Calculated properties

At the r2SCAN level, orthorhombic VAg5O4F2 (Amm2) shows a static dielectric constant of 11.9. At the r²SCAN+rVV10 level, tetragonal GaHg2CuSe4 (I-42m) (remark: may be too low, without LO-TO splitting) shows a phonon cut-off frequency ν_max of 242 1/cm.